At the HSE06 hybrid DFT level, orthorhombic CuSbS (space group Pnma, No. 62) shows a formation energy of -0.23 eV per atom. According to r2SCAN meta-GGA, C15 Laves phase CeRh₂ has a formation energy of -0.75 eV per atom. According to r2SCAN meta-GGA, chalcopyrite-type CuPN₂ has a formation energy of -0.27 eV per atom. At the r2SCAN meta-GGA level, cubic ScNi₄Au (space group F4̄3m, No. 216) shows a formation energy of -0.37 eV per atom.